DFT results

* AlN glass, reaction Al-N + H2S → Al-SH + H-N of one molecule with one Al-N bond, one typical site with d(Al–N) = 1.9 Å, CN(attacked Al) = 4 N, CN(leaving N) = 4 Al, ∠Al–N–Al = 112°, 116° and 121° to this bond: rev-vdW-DF2 on r2SCAN+rVV10 geometries (remark: the same calculation in r2SCAN+rVV10 missed its lab check on reaction energies; a learned potential made the glass; other bonds change too; the search is unsure in glasses with a metal; the molecule falls apart with no barrier; the attacked bond doesn't fully break) energy change on reaction, starting from the free gas and the gas-free glass (negative when favoured) 3.61 eV
* otherwise H-covered 4H-SiC(000-1) with bilayer steps, reaction SiH2Cl* + H* → SiH2* + HCl(g) (elimination from an adsorbed fragment; the group's Cl leaves with the other site's H, and its Si atom bonds to that site) at an atom of a step's edge and a top atom bonded to it (Si-SiH2Cl and C-H), 2.62 nm² cell: ωB97M-V//r2SCAN+rVV10 (remark: not checked against measurements) reaction energy with products at infinite separation 3.08 eV, energy change of reaction up to the adsorbed products 2.81 eV, energy required to desorb the gaseous product 0.27 eV
* reaction AlI* → Al* + I* on Al-terminated D023-ZrAl3(110): rev-vdW-DF2 (remark: this method puts whole depositions too far uphill) ΔrE for separately adsorbed species -0.43 eV
* adsorbed CHCHCH splitting into adsorbed C₂H₂ and CH on the C54-TiSi₂(131) slab (Si/Ti-terminated, axes a < b < c): optB88-vdW//rev-vdW-DF2 (remark: not checked against measurements) ΔrE for separately adsorbed species -0.07 eV